| Formula | Space group | Functional | Formation energy [eV/atom] | experiment |
|---|---|---|---|---|
| orthorhombic CuKSe$_{2}$ | Pmmm, No. 47 | r2SCAN+rVV10 | -0.6 | - |
| triclinic BaFe$_{2}$P$_{4}$O$_{14}$ | P$\bar{1}$, No. 2 | r2SCAN+U | -2.5 | - |
| orthorhombic FeMgCsF$_{6}$ | Imma, No. 74 | r2SCAN+U | -3.2 | - |
| trigonal AlThSi$_{2}$ | P$\bar{3}$m1, No. 164 | r²SCAN | -0.5 | - |
| Cu2GeTeS2 | Cc | r²SCAN | -0.3 | - |
| rhombohedral Au$_{3}$K$_{3}$Sb$_{2}$ | R$\bar{3}$m, No. 166 | r2SCAN+rVV10 | -0.5 | - |
| anti-Ruddlesden–Popper Ca$_{4}$As$_{2}$O | - | r²SCAN | -2.0 | - |
| orthorhombic CuHf$_{3}$O | Cmcm, No. 63 | r²SCAN | -1.2 | - |
| ScHf | P-6m2 | r²SCAN | 0.0 | - |
| rhombohedral Rb$_{2}$SrSe$_{2}$O$_{8}$ | R$\bar{3}$m, No. 166 | r²SCAN | -1.7 | - |
| Pt5Te4 | P21/c | r2SCAN+rVV10 | -0.3 | - |
| tetragonal SrTe$_{3}$O$_{8}$ | P4$_{2}$/m, No. 84 | r²SCAN | -1.5 | - |
| orthorhombic Ag$_{2}$SrGeS$_{4}$ | Ama2, No. 40 | r²SCAN | -0.9 | - |
| tetragonal Mg$_{4}$BaSi$_{3}$ | P4/mmm, No. 123 | r²SCAN | -0.3 | - |
| tetragonal Mn2B | I4/mcm | r²SCAN | -0.3 | formation enthalpy -91.6 kJ/mol (tetragonal, 298 K) |
| L10 PdMn | - | r²SCAN | -0.5 | - |
| monoclinic MoTaCa$_{2}$O$_{6}$ | P2$_{1}$/m, No. 11 | r2SCAN+U | -3.1 | - |
| triclinic Ga$_{2}$Si$_{2}$O$_{7}$ | P$\bar{1}$, No. 2 | r²SCAN | -2.6 | - |
| Ag2ZnSiS4 | Pc | r²SCAN | -0.6 | - |
| hexagonal Pb$_{3}$CdZr$_{5}$ | P6$_{3}$/mcm, No. 193 | r²SCAN | -0.4 | - |
| monoclinic Li$_{2}$SO$_{4}$ | - | r²SCAN | -2.0 | formation enthalpy -1436 kJ/mol (monoclinic) |
| GdBiO3 | R-3 | r²SCAN | -2.5 | - |
| orthorhombic BeCaAs$_{2}$ | Fmm2, No. 42 | r²SCAN | -0.8 | - |
| quadruple perovskite Ru$_{4}$Cu$_{3}$CaO$_{12}$ | - | r²SCAN | -1.3 | - |
| tetragonal Ga$_{4}$Sr | I4/mmm, No. 139 | r²SCAN | -0.5 | - |
| trigonal Ti$_{10}$GeSb$_{6}$ | P$\bar{3}$1m, No. 162 | r²SCAN | -0.6 | - |
| orthorhombic BiTi$_{3}$ | Cmcm, No. 63 | r²SCAN | -0.2 | - |
| orthorhombic SnNi$_{2}$P | Pnma, No. 62 | r²SCAN | -0.4 | - |
| orthorhombic CdBa$_{2}$As$_{2}$ | Cmc2$_{1}$, No. 36 | HSE06+D3 | -1.1 | - |
| cubic ZrOS | P2$_{1}$3, No. 198 | r²SCAN | -2.8 | - |
| tetragonal ZrPbO$_{4}$ | I4$_{1}$/a, No. 88 | r²SCAN | -2.3 | - |
| orthorhombic CaSr$_{4}$Cl$_{10}$ | Immm, No. 71 | r2SCAN+rVV10 | -2.9 | - |